r2SCAN-D4//ωB97X-D3(BJ) run on CBr⁻ formation by electron attachment to gas-phase COBr with loss of a neutral oxygen atom (remark: not checked against measurements) finished: reaction threshold energy from thermochemistry at 0 K = 6.04 eV
harmonic transition-state theory on RPBE//rev-vdW-DF2 run on reaction Mo(C6H6)2* → Mo(cyclo[CCHCHCHCHCH])(C6H6)* + H* on Si-terminated tetragonal MoSi2(112) precovered with 15.7 Si per nm², surface cell area 1.65 nm² (remark: the surface itself rearranges; the layer rearranges into a lower form than its reference; the search may have missed a lower arrangement of the layer; the layer is metastable; the barrier may be too low, as DFT didn't follow the whole path; no saddle, as the path falls straight to the products; may be too fast, as any rise to the separated fragments isn't counted) finished: log10(kf/s⁻¹) at 200 °C = 10.4, log10(kf/s⁻¹) at 300 °C = 10.6, log10(kf/s⁻¹) at 400 °C = 10.9, reactive sticking coefficient at 300 °C (log10) = -5.5
HISS run on O vacancy near the interface of HfO2 on SiO2 on Si(001), 0.5 Å into the amorphous SiO2 from interface 2, the first interface of SiO2 with HfO2, at a site bonded to 2 Hf + 1 Si (remark: one site in one model; a metastable level in HSE06; a nearby site is lower; a lower state of another sort isn't counted; the same calculation in HSE06 missed its lab check) finished: +1/0 CTL with respect to the VBM of Si = 0.39 eV
r2SCAN meta-GGA run on B2 Mo2 Os1 (space group Pnnm, orthorhombic), after r2SCAN structural relaxation, unit cell with c < a < b finished: ballistic-limit conductance per cross-sectional area, current crossing the (001) plane = 0.726 ×10¹⁵ S/m², ballistic-limit conductance per cross-sectional area, current crossing the (100) plane = 0.492 ×10¹⁵ S/m², ballistic-limit conductance per cross-sectional area, current crossing the (010) plane = 0.600 ×10¹⁵ S/m², ballistic-limit conductance per cross-sectional area, current crossing the (110) plane = 0.539 ×10¹⁵ S/m², ballistic-limit conductance per cross-sectional area, current crossing the (101) plane = 0.687 ×10¹⁵ S/m², ballistic-limit conductance per cross-sectional area, current crossing the (011) plane = 0.712 ×10¹⁵ S/m²
r2SCAN meta-GGA run on InGaZnO4 quenched into the amorphous state at 3 K ps⁻¹, O atom (bonded to 1 In, 2 Ga and 1 Zn; 2.52 Å from the defect) at an O vacancy holding one H (charge +1; as H on metal; the missing O was bonded to 1 In, 1 Ga and 2 Zn; nearest metals Zn at 1.7 Å, Zn at 1.8 Å, Ga at 2.1 Å, In at 3.0 Å and Zn at 3.2 Å) (remark: such values missed their lab check; a learned potential made the glass; includes a lasting rearrangement of the glass) finished: ¹⁷O C_Q = -2.77 MHz, η (EFG) = 0.76
HSE06 ΔSCF on r2SCAN geometries run on amorphous In-Ga-Zn oxide (In:Ga:Zn = 1:4:1), nearest metal to an H on metal at an O vacancy holding one H (charge +1) (remark: not checked against measurements; a learned potential made the glass; without the cell's charged background, about 0.2 eV higher per unit of positive charge) finished: mean shift in Ga 2p core-electron binding energy (ΔCEBE) across 5 sites where the atom is gallium, measured from that element's average in the defect-free film = 0.06 eV, min. ΔBE(Ga 2p) (5 Ga sites, vs. mean Ga BE of the defect-free film) = -0.34 eV, Ga 2p chemical shift with respect to the average Ga 2p binding energy in the defect-free film, highest of 5 sites where that atom is gallium = 0.72 eV
RPBE + defect scattering theory run on Al1 Os1 (space group Pm-3m, cubic) (remark: not checked against measurements; spin-orbit coupling would change it) finished: ρ0 per at.% excess Al (dilute limit, Al_Os antisites) = 7.81 uOhm cm
rev-vdW-DF2 run on adsorbed CH2CHCH2 on the (0001) surface of ruthenium, surface cell area 1.02 nm² finished: E_f per adsorbate at 1.0 nm⁻² (average, referenced to CH4(g) and H2(g)) = 1.60 eV, E_f per adsorbate at 2.0 nm⁻² (average, referenced to CH4(g) and H2(g)) = 1.68 eV, E_f per adsorbate at 2.9 nm⁻² (average, referenced to CH4(g) and H2(g)) = 1.74 eV, E_f per adsorbate at 3.9 nm⁻² (average, referenced to CH4(g) and H2(g)) = 1.78 eV, E_f per adsorbate at 4.9 nm⁻² (average, referenced to CH4(g) and H2(g)) = 2.20 eV, E_f per adsorbate at 5.9 nm⁻² (average, referenced to CH4(g) and H2(g)) = 2.58 eV
HSE06 hybrid DFT run on Ta3N5 (space group Cmcm), Ni on Ta's site, on the 8f site with 6 N neighbours at a mean 2.09 Å finished: nearest-neighbour Ni–N distance, charge state -1 = 1.95 Å, Ni off-site displacement, q = -1 = 0.13 Å, nearest-neighbour Ni–N distance, charge state -2 = 1.97 Å, Ni off-site displacement, q = -2 = 0.18 Å, nearest-neighbour Ni–N distance, charge state -3 = 2.02 Å, Ni off-site displacement, q = -3 = 0.02 Å
HSE06-D3(BJ)//r2SCAN+rVV10 with a CCSD(T) cluster correction run on Si0.5Ge0.5(100)-(2×1) surface, each dimer atom capped by one H, etch step (*Ge)2(*SiH)GeH + CF3(g) → (*Ge)2(*SiH)Ge• + CHF3(g) (CF3• taking H), 1.22 nm² surface cell (remark: this method missed its lab check on barriers; no saddle was found; one random arrangement of the alloy; semilocal DFT tends to lower or remove radicals' barriers; the barrier from the intact adsorbed state is unknown) finished: maximum energy climb along the path through desorption, from any state to a later one = 0.16 eV
r2SCAN meta-GGA run on Ru at the coincidence interface of Cu(111) with Al-terminated α-Al2O3(0001), one solute atom per 0.72 nm², matched at 13:4 surface cells, rotated by 13.9°, Al2O3 strained by -4.2% and -4.2% (remark: not checked against measurements; an idealized interface, with no sites tried inside the Al2O3; the cell's two interfaces act on each other across the thin layer; the fracture surfaces are metastable) finished: surface segregation energy, substitutional solute in bulk Cu to the Cu fracture surface, negative if bound = -0.25 eV
HSE06 (relaxed in HSE06) run on amorphous gallium zinc oxide (Ga:Zn = 1:1 in atomic ratio) with interstitial oxygen, at a site where it rests at charge 0 as a peroxide ion, with O bonded to Zn at 1.99 Å, Ga at 2.01 Å, and O bonded to Ga at 1.89 Å, Fermi level at the conduction band minimum, against ½O2 (remark: a learned potential made the glass; not checked against measurements, and a related check on crystals missed; one site in one model) finished: energy of formation for charge state 0 = 1.02 eV
r2SCAN+rVV10 run on Si2Cl6 adsorbed on Cl-terminated Ge(100)-(2×1) with one Cl per dimer atom, coverage 0.78 × 10¹⁴ cm⁻², molecular state finished: E_def,surf = 0.01 eV, molecular deformation energy on adsorption = 0.08 eV, E_int between the deformed adsorbate and surface = -0.47 eV, ΔEc,nl on adsorption (nonlocal dispersion term) = -0.35 eV
r2SCAN+rVV10 run on adsorbed O monomer on the clean (0001) surface of beta-Si3N4 (remark: not checked against measurements; the surface is metastable, as it has a lower form) finished: adatom adsorption energy E_ads (gas-phase atom as zero, negative if bound) = -3.885 eV
transition-state theory on optB88-vdW//r2SCAN+rVV10 run on clean molybdenum (110) surface, reaction [O]* + Ru(tmm)(CO)3 → [O]Ru(tmm)(CO)2* + CO (Ru(tmm)(CO)3 = tricarbonyl(trimethylenemethane)ruthenium) at a full inhibitor layer of acetic acid (bound by AcOH → C2H3O* + O* + ½ H2; 3.9 per nm²), less one molecule per cell,, 1.54 nm² slab cell, gas phase at 10 Pa (remark: not checked against measurements; from a constrained structure, not a true saddle; the top may be a constrained point on the way into the layer; with estimated vibrations) finished: Arrhenius activation energy at 250 °C, relative to the adsorbed state = 0.79 eV, log10 of the rate constant from the adsorbed state in s⁻¹ at 250 °C = 5.5, log10 of the backward rate constant (s⁻¹) at 250 °C = 1.2, log10 of the forward turnover frequency in s⁻¹ at 250 °C, neglecting the reverse reaction = -3.3
RPBE run on MgCuSn (space group F-43m) (remark: not checked against measurements) finished: combined area of the spin-up and spin-down Fermi surfaces = 27.2 Å⁻², average carrier speed at the Fermi level = 10.4 ×10⁵ m/s, electronic density of states at the Fermi energy, N(EF) = 0.356 states/(eV atom)
HSE06-D3(BJ)//r2SCAN+rVV10 run on amorphous HfO2 with 6.7 F per nm², reaction Hf* + 4 F* + Ga(NMe2)3(g) → Hf vacancy + HfF3(NMe2)(g) + GaF(NMe2)2(g) at a top Hf atom (originally bonded to 5 F and 1 O), 1.19 nm² cell (remark: r2SCAN+rVV10 missed its lab check on which materials etch; one patch of a glass that a learned potential made; the surface is metastable, as it has a lower form) finished: net reaction energy per atom removed = 4.34 eV
optB88-vdW//rev-vdW-DF2 run on reaction TiCpNCl2* → TiCpNCl* + Cl* on N/Ti-terminated TiN(100) (remark: this method puts whole depositions too far uphill) finished: ΔE of reaction with adsorbates at infinite separation = -0.27 eV
HSE06 on r2SCAN geometries run on amorphous 2:1:3 indium-gallium-zinc oxide, Zn atom (bonded to 5 O; 3.05 Å from the defect) at interstitial H (charge -1; as H on metal; nearest metals Zn at 1.6 Å, Zn at 1.9 Å, Zn at 2.8 Å, Zn at 3.0 Å and In at 3.1 Å) (remark: such values missed their lab check; a learned potential made the glass; the structure isn't a minimum in HSE06; usually not the lowest form at this charge; the sign means little, as η is near 1) finished: ⁶⁷Zn NMR quadrupolar coupling parameter C_Q = 33.7 MHz
r2SCAN on HSE06 geometries run on diamond cubic elemental silicon (space group Fd-3m, cubic), Au(Si)-B(Si) pair, charge +1, spin 1/2, about C3v symmetry, nucleus: Si with 3 Si at 2.35 to 2.37 Å and 1 Au at 2.51 Å, 4.09 Å from the atom with the most spin, mean of 3 alike (remark: sensitive to the k-mesh) finished: N↑ − N↓ in the atom's Voronoi cell = 0.043 electrons
r2SCAN meta-GGA run on tungstenite (tungsten(IV) sulfide) (space group P63/mmc, hexagonal), C(S)-Vac(W) pair, 2H, expt. lattice, -2 charge state finished: Bader atomic charge at a single S site (distance to defect centre: 4.0 Å) = -0.74 e, Bader atomic charge at a single W site (distance to defect centre: 4.1 Å) = 1.40 e, Bader atomic charge at a single S site (distance to defect centre: 4.3 Å) = -0.72 e
scalar-relativistic PBE0 run on Li–Sc pair (neutral atoms, isolated), head-on impact, CM-frame energies, lowest electronic state obtained (remark: not checked against measurements) finished: classical turning point at 1000 eV = 0.2512 Å, classical turning point at 3000 eV = 0.1353 Å
r2SCAN-D4//PBE0-D3(BJ) run on gas-phase reaction BH2(NHtBu) → BH + tBuNH2 (remark: not checked against measurements; the saddle lies below the separated products; the program warned about an electronic state) finished: single-step barrier height in enthalpy at 298 K = 425.8 kJ/mol
RPBE on r2SCAN geometries run on Ir (iridium) (space group Fm-3m, cubic), Ru diffusion by exchange with a vacancy, Ir-site substitutional–vacancy pair, vacancy also on the Ir site (remark: not checked against measurements) finished: activation energy for migration in three dimensions = 2.58 eV, peak energy of the highest impurity–vacancy exchange step, measured from the most strongly bound impurity–vacancy pair = 2.58 eV, solute–vacancy binding energy (positive = attractive) = -0.03 eV